Computed values

HfW24O50 [P3]; r2SCAN+U; shear modulus G: 136 GPa; elastic modulus (E): 345 GPa